formula & system & method & remark & total electron-impact ionization cross section at 50 eV [Å²] & total electron-impact ionization cross section at 70 eV [Å²] & total electron-impact ionization cross section at 100 eV [Å²] & total electron-impact ionization cross section at 200 eV [Å²] & total electron-impact ionization cross section at 500 eV [Å²] & total electron-impact ionization cross section at 1000 eV [Å²] \\
\hline
gaseous SiMe2(nPr) & name: dimethyl(propyl)silicon & binary-encounter-Bethe (BEB) theory on G0W0 levels//ωB97X-D3(BJ) & not checked against measurements & 18.8 & 19.5 & 18.6 & 14.3 & 8.16 & 4.89 \\
gaseous Fe(C2Me2)(CO)4 & name: (2-butyne)tetracarbonyliron & binary-encounter-Bethe (BEB) theory on G0W0 levels//ωB97X-D3(BJ) & not checked against measurements & 23.5 & 25.9 & 26.2 & 22.3 & 13.9 & 8.64 \\
gaseous In(iPr)2 & name: diisopropylindium & binary-encounter-Bethe (BEB) theory on G0W0 levels//ωB97X-D3(BJ) & not checked against measurements & 22.7 & 23.7 & 22.8 & 17.9 & 10.5 & 6.41 \\
gaseous MoCp(CO)3 & name: tricarbonyl(cyclopentadienyl)molybdenum & binary-encounter-Bethe (BEB) theory on G0W0 levels//ωB97X-D3(BJ) & not checked against measurements & 24.9 & 26.7 & 26.3 & 21.4 & 12.8 & 7.83 \\
gaseous InCl2(NMe3) & name: dichloro(trimethylamine)indium & binary-encounter-Bethe (BEB) theory on G0W0 levels//ωB97X-D3(BJ) & not checked against measurements & 21.5 & 22.6 & 21.9 & 17.4 & 10.3 & 6.26 \\
gaseous GeMe3(NiPr2) & name: (diisopropylamino)trimethylgermane & binary-encounter-Bethe (BEB) theory on G0W0 levels//ωB97X-D3(BJ) & not checked against measurements & 32.5 & 34.0 & 32.8 & 25.5 & 14.7 & 8.87 \\
gaseous LuO & name: lutetium monoxide & binary-encounter-Bethe (BEB) theory on G0W0 levels//ωB97X-D3(BJ) & not checked against measurements & 6.94 & 7.31 & 7.28 & 6.30 & 4.32 & 2.95 \\
gaseous YH(tBu)2 & name: bis(tert-butyl)hydridoyttrium & binary-encounter-Bethe (BEB) theory on Hartree-Fock orbitals with an ωB97M-V threshold & not checked against measurements & 25.8 & 27.0 & 26.1 & 20.4 & 11.8 & 7.13 \\
gaseous GaH2(NMe3) & name: dihydrido(trimethylamine)gallium & binary-encounter-Bethe (BEB) theory on G0W0 levels//ωB97X-D3(BJ) & not checked against measurements & 15.0 & 15.7 & 15.2 & 12.1 & 7.32 & 4.54 \\
gaseous AsMe2(SiMe3) & name: dimethyl(trimethylsilyl)arsine & binary-encounter-Bethe (BEB) theory on Hartree-Fock orbitals with an ωB97M-V threshold & not checked against measurements & 21.3 & 22.1 & 21.0 & 16.1 & 9.21 & 5.52 \\